Formula, System, Theory, Remark, Δφbn (positive if EWF rises) [eV]
TiN(001)/a-HfO2/TiN(001) stack with an interstitial C, "electrode outer plane, interface 1, 8.6×10¹³/cm²", DFT-r2SCAN, one site in one model; only its sign was checked against measurements, 0.16
N on O's site in a stack of monoclinic HfO2(010) between Mo(110) electrodes, "4.4 Å from the electrode's outer plane at interface 1, in the monoclinic HfO2, at a site bonded to 3 Hf, 9.4×10¹³ per cm²", DFT-HSE06, one site in one model; only its sign was checked against measurements, 0.26